Calculations on a surface Si atom (bonded to 3 C, and to O of the adsorbate; level with the adsorbate-free surface's top heavy atom) beside reacted MeOH (split into CH3O (on Si) and H (on C)) on bare 4H-polytype SiC(11-20) (areal coverage of 0.93 per square nanometer) with r²SCAN+rVV10 (remark: other products may be lower) yield a shortest Si–C bond length of 1.82 angstrom, a maximum Si–C bond length of 1.95 angstrom and an interatomic distance of the Si-O bond (substrate to adsorbate) of 1.65 angstrom.